α-cristobalite SiO2(101) surface with 4.9 single silanol groups per nm², surface O atom (bonded to Si, and to B of the adsorbate; 0.3 Å below the adsorbate-free surface's top heavy atom) beside the adsorbed product of the step O-BCl2* + NH3 → O-BCl(NH2)* + HCl (earlier: BCl3 binds at O-H and loses Cl as HCl), at a coverage of 0.61/nm² by r²SCAN on r²SCAN+rVV10 geometries (remark: the product may have lower forms) -> net Bader charge of the oxygen atom in the ground state -1.62 e, Bader charge of O with the core hole (hole charge included) -0.91 e